DFT results

[optB86b-vdW] an antiparallel bilayer of CdI2-type ZnCl2 on GaS in AbbA CbA stacking, sites lettered from the bottom, anions in capitals, strained to a common lattice (remark: not checked against measurements): relative stacking energy (AbbA BaC set to zero) = -0.66 meV per unit cell, interlayer separation measured between the facing planes of atoms = 3.107 angstrom, potential step (top vacuum minus bottom vacuum) = 86.2 mV, frequency of the shearing vibration between rigid layers = 16.9 cm-1, ω_LBM (rigid layers) = 33.0 cm-1
[r2SCAN+rVV10] a bilayer of ZrSSe (S-Zr-Se from the bottom) on GaSe with its upper layer shifted 1/6 of the cell's long diagonal from AbbA AcB stacking, sites lettered from the bottom, anions in capitals, strained to a common lattice, AbbA BaC is at 1/3 (remark: not checked against measurements): relative stacking energy (AbbA BaC set to zero) = 35.99 meV per unit cell, interlayer separation measured between the facing planes of atoms = 3.502 angstrom, potential step (top vacuum minus bottom vacuum) = -161.7 mV
[optB86b-vdW] heterobilayer of PtSSe over GaS, AbbA CbA stacked, with the PtSSe layer's Se, Pt and S planes in that order going up, site letters run upward, cations lowercase and anions uppercase, layers constrained to equal in-plane lattice constants (remark: not checked against measurements; sensitive to the choice of valence shells): relative stacking energy (AbbA BaC set to zero) = 0.63 meV per unit cell, interlayer separation measured between the facing planes of atoms = 3.098 angstrom